Calculated properties

| Formula | Symmetry | Case | Functional | Result |
|---|---|---|---|---|
| MgCd2STe2 | Immm, No. 71 | - | DFT-r2SCAN | cell parameter a 4.134 angstrom; cell parameter along the b axis 5.799 angstrom; cell parameter along the c axis 12.52 angstrom; ρ 5.934 g/cm3; average distance from each atom to its closest neighbor 2.829 angstrom; mean Te–neighbor distance (6 nearest neighbors) 2.995 angstrom |
| CaLaO4 | Cm | (010) surface, 6.0 Å film | AM05 | density of states N(E) averaged over approximately EF ± 0.2 eV 1.112 states/eV per atom |
| Y5IrZn4 | P4/mmm, No. 123 | (110) slab, thickness t = 7.4 Å | HSE12 | density of states N(E) averaged over approximately EF ± 0.2 eV 0.564 states/eV per atom |
| CsVAsPS7 | P1, No. 1 | - | TM | net magnetization 0.2 Bohr magnetons per atom |